First-principles data

[r2SCAN on HSE06 geometries] wurtzite aluminium nitride, Hf-S pair (Hf_Al–S_N), charge +1, spin 1/2, about Cs symmetry, nucleus: N with 4 Al at 1.96 to 1.98 Å and 1 Hf at 2.40 Å, 2.4 Å from the atom with the most spin (remark: in a test radical the isotropic part was over 25% off the all-electron value): isotropic ¹⁴N hyperfine coupling a = 0.23 MHz, axial ¹⁴N hyperfine coupling b (A∥ = a + 2b) = 0.96 MHz
[ωB97M-V/SMD//B3LYP-D4] the aqueous cleavage of the Sn-N bond of Sn(OH)3-NHSn(OH)3 (a cluster model of the oxidised surface of a nitride of Sn) by acid hydrolysis with H3O⁺, 3 further explicit waters, etchant at 1 mol/L, hydrolysis (remark: this method missed its lab check; includes the metal's uptake of water; the metal may hold too few waters; forms with a further bridge, which can be much lower, were left out): Gibbs energy of the reactant complex relative to the separated reactants (25 °C) = -109.9 kJ/mol, Gibbs energy of the product complex relative to the separated reactants (25 °C) = -132.2 kJ/mol
[DFT-PBEsol] HfO₂:Ho (Pca2₁, 6.25% cation-site substitution, 1.56% of O sites vacant for charge balance), stress-free, one quasi-random Hf30Ho2O63 cell, uniform polarization reversal with the polar and spacer layers swapping roles (remark: the same calculation in r2SCAN+rVV10 missed its lab check; another path to the same state is lower; real films switch at far lower fields): intrinsic coercive field from the path's steepest slope (forward) = 16.7 MV/cm, intrinsic coercive field from the path's steepest slope (backward) = 14.2 MV/cm
[DFT-HSE06] polar orthorhombic hafnium(IV) oxide [#29], W dopant on a Hf site, charge -1, spin 3/2, about C1 symmetry, nucleus: Hf with 7 O at 2.04 to 2.23 Å, 3.41 Å from the atom with the most spin (remark: the electron may be partly the host's own): net spin on the atom (in its Voronoi cell) = 0.006 electrons, net d spin on the atom (in its PAW sphere) = 0.005 electrons
[DFT-r2SCAN] Ru diffusion along the Cu(111)/Si-terminated 3C-SiC(111) coincidence interface, matched at 13:9 surface cells, rotated by 13.9°, SiC strained by -1.4% and -1.4% (remark: this method missed its lab check; an idealized interface; may depend on the cell's width): segregation energy from its most stable site in bulk Cu (negative if bound) = -1.02 eV
[DFT-r2SCAN] tungstenite (tungsten(IV) sulfide) [#194], vacancy-H pair (V_W–Hᵢ), 2H polytype, at the measured lattice, charge 0, Cs symmetry, atom: the defect's H, with 1 S as neighbours: on-site force constant (stiffest axis, with all other atoms held) = 23.8 eV/Å², on-site force constant (middle axis, with all other atoms held) = 1.81 eV/Å², on-site force constant (softest axis, with all other atoms held) = 1.61 eV/Å², harmonic zero-point energy with H less that with D = 70 meV
[r2SCAN molecular dynamics] initially bare Mo(110), then modified (added Cl: 7.2 per nm²), recoil ejection of MoCl from the surface, kick along the outward normal to the group MoCl as a whole with ligands that it shared with its neighbours, which has 10 Mo-Mo, 1 Mo-Cl and 2 Cl-Mo bonds to the surface and whose Mo lies 1.90 Å below the highest atom, 0.84 nm² cell at 0 K, one trajectory after a recoil of 10.42 eV: rise of the MoCl (at 148.44 fs) = 3.51 Å, rise of the MoCl (at 197.56 fs) = 4.03 Å, rise of the MoCl (at 255.61 fs) = 4.50 Å
[harmonic transition-state theory on optB88-vdW//rev-vdW-DF2] the reaction HCl* → Cl* + H* on Si-terminated Mo3Si(110) precovered with 11.8 O per nm², 1.35 nm² cell (remark: the same calculation in rev-vdW-DF2 missed its lab check on clean surfaces' barriers; the surface itself rearranges; an adsorbed state may be short-lived; the layer has a lower arrangement that the search missed): log10 of the forward rate constant in s⁻¹ (200 °C) = 5.1, log10 of the forward rate constant in s⁻¹ (300 °C) = 6.5, log10 of the forward rate constant in s⁻¹ (400 °C) = 7.4
[r2SCAN+rVV10//rev-vdW-DF2] CH₃C* → CH₃* + C* on Al/Cu-terminated θ-CuAl₂(101) (remark: not checked against measurements; the surface itself rearranges): reaction energy (each species adsorbed separately) = -0.02 eV
[DFT-PBEsol] 4-atom Nb cluster on clean Si(100), p(2×2) asymmetric-dimer reconstruction, lowest form found, unreacted with the surface (remark: the same calculation in r2SCAN+rVV10 missed its lab check; an atom lies within the surface; may include a change of the surface itself; the program warned about an electronic state; a cluster fell apart in this method; the flat form isn't level): binding energy per atom against free atoms (positive if bound) = 7.10 eV
[DFT-PBEsol] RuAl (ruthenium monoaluminide) [#221], H atom adsorption on the (110) surface, unreconstructed, with the step along [1-11], on the vicinal (5 4 -1) surface with terraces 10.9 Å wide, one H per 10.3 Å of step, with H in the terrace's middle, bonded to 2 Ru of the terrace (remark: converged only to about 0.04 eV): change in the work function from the clean surface's (the lower of its 2 distinct values) = -0.02 eV, change in the work function from the clean surface's (the higher of its 2 distinct values) = -0.01 eV
[DD-PBE0 on HSE06 geometries] rutile (titanium(IV) oxide), Ga-vacancy pair (Ga_Ti–V_O), charge 0, spin 1/2, about C1 symmetry, nucleus: O with 3 Ti at 1.85 to 2.02 Å, 2.02 Å from the atom with the most spin (remark: the defect's images may have set the spin's place): isotropic ¹⁷O hyperfine coupling a = 5.62 MHz, axial ¹⁷O hyperfine coupling b (A∥ = a + 2b) = -2.69 MHz, quadrupole coupling eQVzz/h of ¹⁷O = 1.19 MHz, net spin on the atom (in its Voronoi cell) = 0.012 electrons
[PBEsol ΔSCF on HSE06 geometries] m-HfO₂(001) on a-SiO₂, O atom (bonded to 1 Si at 1.64 Å and 2 Hf at 2.17 to 2.27 Å; 2.1 Å from the defect's centre; 0.1 Å into the monoclinic HfO2 from the interface) at an O vacancy (charge +2; 0.7 Å into the monoclinic HfO2 from the interface) in a stack (remark: atoms' shifts narrowly missed their lab check; one small model of the interface): core-level O 1s binding-energy shift (relative to the same atom without the defect) = 1.24 eV, initial-state part of the O 1s shift (relative to the same atom without the defect) = 1.35 eV, final-state (screening) part of the O 1s shift (relative to the same atom without the defect) = -0.11 eV
[HSE06 (relaxed in HSE06)] hydrogen interstitial (H_i) in amorphous In-Si oxide with In:Si = 5:1, 155-atom sample no. 4 (remark: a learned potential made the glass; not checked against measurements; the RPA puts such levels lower in energy): transition level below conduction band (+1/-1, between each charge's most stable site, counting only the hydride at -1) = -1.02 eV, transition level below conduction band (+1/-1, between each charge's most stable site) = -0.61 eV
[DFT-r2SCAN] Co substituting for Ni at the Σ7 (321)[-111] symmetric tilt grain boundary in CsCl-type NiAl, substituting for Ni 2.1 Å from the boundary plane, one solute atom per 0.92 nm² (remark: not checked against measurements): segregation energy from a substitutional site in bulk NiAl (negative if bound) = 0.05 eV
[DFT-r2SCAN] amorphous In-Zn mixed oxide with a molar In-to-Zn ratio of 1:5, O atom (bonded to 1 In and 3 Zn; 3.24 Å from the defect) at interstitial H (charge +1; as a hydroxyl; nearest metals Zn at 2.3 Å, Zn at 2.4 Å, Zn at 2.5 Å, Zn at 2.5 Å and Zn at 2.8 Å) (remark: not checked against measurements; a learned potential made the glass; without the cell's charged background, about 0.2 eV higher per unit of positive charge; with the core hole its sign may differ): initial-state O 1s binding-energy shift (relative to its element's mean in the defect-free film) = 0.11 eV, initial-state O 1s binding-energy shift (relative to the same atom without the defect) = 0.06 eV
[DFT-PBEsol] individual cobalt adatom on a two-monolayer pseudomorphic ruthenium film on Ir(111) (remark: not checked against measurements; the added element's arrangement is assumed): hopping diffusion barrier in the easiest direction = 0.364 eV
[CCSD(T)//ωB97X-D3(BJ)] gas-phase dissociative ionization e⁻ + SiMe3(CH2tBu) → SiMe2(CH2tBu)⁺ + CH3 + 2 e⁻ (remark: not checked against measurements): thermochemical threshold energy at 0 K = 9.85 eV
[r2SCAN+rVV10] EtOH adsorbed on fluorinated bixbyite Y2O3(111), with 9.3 F per nm², coverage 0.52 per nm², intact (remark: one of several forms of this termination): deformation energy of the surface = 0.12 eV, deformation energy of the adsorbate = 0.04 eV, interaction energy of the deformed adsorbate and surface = -1.21 eV, nonlocal dispersion term of the adsorption energy = -0.21 eV
[r2SCAN+rVV10//rev-vdW-DF2] reaction Al(CH3)2Cl* → Al(CH3)2* + Cl* on Al-terminated γ-TiAl(110) precovered with 3.7 CH3CH(CH3)O per nm², 1.37 nm² cell (remark: the same calculation in rev-vdW-DF2 missed its lab check on clean surfaces' barriers; the layer rearranges into a higher form than its reference, and a lower one may exist; the search may have missed a lower arrangement of the layer; any barrier to entering the layer is left out; no saddle, as the path falls straight to the products; the slab's lower magnetic state isn't used): energy of the proposed path's top relative to the gas-phase reactant = -0.47 eV
[DFT (LDA)] AbC/AbC-stacked PtSSe over HfS₂ (S, Pt and Se planes from the bottom up), sites lettered from the bottom, anions in capitals, strained to a common lattice (remark: not checked against measurements): interlayer spacing between the facing atomic planes = 2.636 Å, electrostatic potential step (vacuum above minus below) = 488.8 mV, interlayer shear mode of rigid layers = 22.8 cm-1, interlayer breathing mode of rigid layers = 33.6 cm-1
[r2SCAN+rVV10] single Ni atom adsorbed on a suspended 2H-WTe₂ monolayer (remark: the same atoms are lower as another defect; not checked against measurements): binding energy of the free neutral atom to the sheet (positive if bound) = 2.79 eV
[DD-PBE0 on HSE06 geometries] m-zirconium(IV) oxide, C-Si pair (C_O–Si_Zr), charge +1, spin 1/2, on the O site with 4 Zr at a mean 2.21 Å, about C1 symmetry, nucleus: O with 1 Si at 1.65 Å and 2 Zr at 2.13 to 2.20 Å, 2.68 Å from the atom with the most spin (remark: this charge is never the stable one): isotropic ¹⁷O hyperfine coupling a = -4.15 MHz, axial ¹⁷O hyperfine coupling b (A∥ = a + 2b) = -1.57 MHz, quadrupole coupling eQVzz/h of ¹⁷O = -3.00 MHz, net spin on the atom (in its Voronoi cell) = 0.010 electrons
[r2SCAN on HSE06 geometries] argutite (germanium(IV) oxide), As-Si pair (As_Ge–Si_Ge), charge 0, spin 1/2, about C2v symmetry, nucleus: Ge with 6 O at 1.86 to 1.91 Å, 3.48 Å from the atom with the most spin, mean of 2 alike (remark: this charge is never the stable one): quadrupole coupling eQVzz/h of ⁷³Ge = 16.9 MHz, net spin on the atom (in its Voronoi cell) = 0.006 electrons
[DFT-r2SCAN] Si vacancy with added H near the interface of pseudomorphic Si0.75Ge0.25 on Si(001), 3.4 Å into the Si from interface 1 (remark: one site in one model; not checked against measurements): passivation reaction energy (negative if exothermic) exchanging atoms with H2 molecules (Fermi level at mid-gap of Si0.75Ge0.25) = -0.75 eV
[DFT-r2SCAN] 4H-carborundum [#186], Al dopant on a C site, 4H polytype, charge -1, on the C site with 4 Si at 1.89 Å (remark: such values missed their lab check; metastable, as the same atoms form a lower defect; the frozen core may make Si's shifts 10 to 20% too large): initial-state Si 2p binding-energy shift from the perfect crystal (mean over 3 atoms 2.2 Å from the defect's centre, the lower in value of 2 sorts there) = -1.49 eV, initial-state Si 2p binding-energy shift from the perfect crystal (one atom 2.2 Å from the defect's centre, the higher in value of 2 sorts there) = -1.38 eV, initial-state Si 2p binding-energy shift from the perfect crystal (one atom 3.1 Å from the defect's centre) = -0.19 eV, initial-state Si 2p binding-energy shift from the perfect crystal (mean over 2 atoms 4.8 Å from the defect's centre) = -0.43 eV
[DFT-r2SCAN] Rh (elemental rhodium) [#225], cleavage fracture on a (111) plane decorated with S_Rh substitutional defects, 4.0 S per nm² or 1 per 4 primitive cells of the plane, neutral cell, cut between atomic planes 2.19 Å apart (remark: this method missed its lab check; r2SCAN probably overstates the clean faces' magnetism): change in the relaxed work of separation per S atom (its segregation energy from the crystal to the new surface, negative if it embrittles) = -1.69 eV, relative change in the relaxed work of separation (from the pure crystal's) = -23.9 %
[RPBE on rescaled r2SCAN geometries] Co (cobalt metal) [#225], C_i-N_i defect pair, 108-site supercell, 4.32 Å apart, sharing no host neighbours, C beside 6 Co, N beside 6 Co (remark: not checked against measurements): binding energy (positive if they attract) = -0.035 eV
[r2SCAN+rVV10//rev-vdW-DF2] SiBrI₂* → SiBrI* + I* on the Si-terminated Mo₅Si₃(110) surface (remark: the same calculation in rev-vdW-DF2 missed its lab check; the saddle is mainly another motion than the bond's breaking; further bonds break past the saddle): activation barrier from the adsorbed reactant = 0.16 eV
[DFT-r2SCAN] amorphous In-Zn mixed oxide with a molar In-to-Zn ratio of 1:1, In atom (bonded to 5 O; 3.60 Å from the defect) at interstitial H (charge -1; as H on metal; nearest metals Zn at 1.6 Å, In at 2.0 Å, In at 2.7 Å, Zn at 2.7 Å and Zn at 2.8 Å) (remark: not checked against measurements; a learned potential made the glass; usually not the lowest form at this charge; includes a lasting rearrangement of the glass; without the cell's charged background, about 0.2 eV higher per unit of positive charge; with the core hole its sign may differ): initial-state In 1s binding-energy shift (relative to its element's mean in the defect-free film) = 0.01 eV, initial-state In 1s binding-energy shift (relative to the same atom without the defect) = 0.01 eV
[HSE06 on r2SCAN geometries] InGaZnO₄ quenched into the amorphous state at 270 K ps⁻¹, Zn atom (neighbours O at 1.94, 2.07 and 2.08 Å; nearest metal In at 2.82 Å; 1.66 Å from the defect) with the most spin in its sphere at an O vacancy with one H 3.0 Å away (charge 0; as H on metal; the missing O was bonded to 1 In, 1 Ga and 1 Zn; the metals nearest to the vacant site are Zn at 1.7 Å, In at 2.1 Å, Ga at 2.5 Å, Zn at 3.2 Å and Zn at 3.5 Å) (remark: a learned potential made the glass; this form is never the stable one in HSE06): net s spin on the atom (in its PAW sphere) = 0.092 electrons, net p spin on the atom (in its PAW sphere) = 0.061 electrons, net d spin on the atom (in its PAW sphere) = 0.002 electrons
[DFT-r2SCAN] amorphous In-Zn oxide (In:Zn = 1:2), H atom (neighbours Zn at 1.66 Å (which has 3 O), In at 2.37 Å (5 O); nearest O at 2.57 and 2.64 Å) at an O vacancy with one H 2.5 Å away (charge -1; as H on metal; the missing O was bonded to 1 In and 3 Zn; the metals nearest to the vacant site are In at 1.6 Å, Zn at 1.8 Å, Zn at 1.8 Å, Zn at 2.1 Å and In at 3.4 Å) (remark: such values missed their lab check, which had only other elements; a learned potential made the glass; it may ionize in a larger cell; metals trap two of the electrons, and in HSE06 such forms are almost never as stable as charge +1): quadrupole coupling C_Q of ²H = 0.048 MHz, field-gradient asymmetry η = 0.14